Calculated properties

Q: What does r2SCAN meta-GGA give for LiLaCdSbAs [Pmmm] (1 + 1 superlattice)?
A: The D_calc is 6.269 g/cm³, the avg. NN distance rNN is 2.890 Å, the lattice parameter a is 4.214 Å, the unit-cell parameter b is 6.670 Å, the c-axis lattice parameter is 8.574 Å and the As–neighbour distance averaged over the 5 closest atoms is 2.829 Å.

Q: What does PET-MAD-S 1.6 (machine-learned potential) give for Mg3In3SiGe [Pm] (1 + 1 superlattice)?
A: The bulk modulus K is 35 GPa.

Q: What does AM05 give for Rb2Au6P2IBr [P3m1] (2 + 2 superlattice)?
A: The atomic volume is 30.3 Å³ per atom.

Q: What does DFT (PBE) give for CdHgSeTe [R3m]?
A: The atomic volume is 33.3 Å³ per atom.

Task: estimate the DFT (PBEsol) result for a sheet of ScGe2SbS5 (remark: doubtful).
Answer: conduction band minimum below the vacuum level 5.56 eV

Q: What does MACE-MPA-0 (machine-learned potential) give for FePdNiPt [P4/mmm] (1 + 1 superlattice)?
A: The atomic volume is 13.8 Å³ per atom.

Task: estimate the WC result for Ga3As2Bi [I-4m2] (remark: doubtful: it includes the strain energy of another functional's geometry).
Answer: heat of formation -0.12 eV/atom

Task: estimate the DFT (PBEsol) result for MnCrNi2As2 [Pm] (2 + 2 superlattice).
Answer: calculated electronic band gap 0.00 eV

Task: estimate the PBE+D4 result for a two-dimensional crystal of Bi2Se3 (two layers, turned 180°, Se over Bi).
Answer: conduction band minimum below the vacuum level 5.06 eV

Q: What does r2SCAN+D3(BJ) give for a sheet of Bi2S3 (two layers, parallel, S over S)?
A: The ionization potential (IP) is 6.49 eV.

Q: What does DFT (PBE) give for NiPtPd2Si4 [P-1] (2 + 2 superlattice)?
A: The density of states N(E) averaged over approximately EF ± 0.4 eV is 0.293 states/eV per atom.

Task: estimate the DFT (PBE) result for NaLiTaNbO6 [R3] (2 + 2 superlattice).
Answer: heat of formation -2.59 eV/atom

Q: What does DFT (PBEsol) give for ThPSe [P4/nmm]?
A: The atomic volume is 22.4 Å³ per atom.

Q: What does DFT (PBEsol) give for Cu2ScAlO4 [P-6m2] (2 + 2 superlattice)?
A: The heat of formation is -2.21 eV/atom.

Task: estimate the DFT (PBEsol) result for VMoN2 [P-3m1].
Answer: heat of formation -1.22 eV/atom

Task: estimate the DFT (PBEsol) result for Mg2LiAu [Fm-3m] (1 + 1 superlattice).
Answer: density of states N(E) averaged over approximately EF ± 0.4 eV 0.324 states/eV per atom

Q: What does DFT (PBE) give for Pb2ZrTiO6 [P4mm] (2 + 2 superlattice)?
A: The atomic volume is 14.4 Å³ per atom.

Task: estimate the PET-OMat-S (machine-learned potential) result for Ni6FePt [R-3m] (2 + 2 superlattice).
Answer: bulk modulus K 194 GPa

Task: estimate the PBE+D3(BJ) result for a sheet of GaTe (two layers, parallel, Te over a hollow).
Answer: lattice parameter a 4.078 Å, avg. NN distance rNN 2.561 Å, thickness excluding van der Waals radii 13.29 Å and centre-to-centre interlayer spacing 8.285 Å

Q: What does DFT (PBEsol) give for Cs2Ta2Se3S3 [P3m1] (2 + 2 superlattice)?
A: The atomic volume is 28.3 Å³ per atom.

Q: What does HSE06 hybrid DFT give for rhombohedral Sb [R-3m]?
A: The calculated electronic band gap is 0.00 eV.
When Sb (amorphous) is measured, the band gap is 0.1 eV.

Task: estimate the MACE-MPA-0 (machine-learned potential) result for Ga3P2As [Cm].
Answer: heat of formation -0.40 eV/atom

Task: estimate the PW91 result for ZrWN2 [P-6m2].
Answer: calculated electronic band gap 0.00 eV

Task: estimate the DFT-LDA result for Sc2TaNbRu2Fe2 [Pma2] (2 + 2 superlattice) (remark: doubtful: it includes the strain energy of another functional's geometry).
Answer: heat of formation -0.41 eV/atom